DFT results

- (11-20)-oriented AuInBi surface (P6_3mc, hexagonal), 4.5 Å slab: HSE06 E_vac − EF 4.16 eV
- Rb2Se5 (C2/m), (010) surface, 17.0 Å film: WC electron affinity 3.77 eV
- FeSO4 (Pnma), neutral O vacancy (1-fold site), 48-atom cell: PBEsol (remark: doubtful) calculated widest band gap in the vicinity of the Fermi level 0.394 eV
- PdSnSe4, Cu substituting for Pd in a sheet, 1 in 6: PBEsol E_vac − EF 5.56 eV
- Ta4ReMo2Ir (Pmmm): TPSS (remark: doubtful: it includes the strain energy of another functional's geometry) formation energy per atom -0.38 eV atom⁻¹
- Ca2MgGa3Al4 (P-4m2, tetragonal), neutral antisite Al on the Ca sublattice, periodic cell with 30 atoms: r2SCAN mean outward relaxation of the nearest neighbours around the defect -0.011 angstrom, displacement d_max of the most displaced host atom 0.140 angstrom
- Mg2CdHgSeTe3 (Pm, monoclinic): BLYP+D3 me* 0.11 m₀
- KNa2VO4 (I-42m), Hg substituting for Na, 1 in 8: r2SCAN+D3(BJ)-ATM total magnetization of the cell 1 μ_B, maximum site-projected spin moment 0.254 μ_B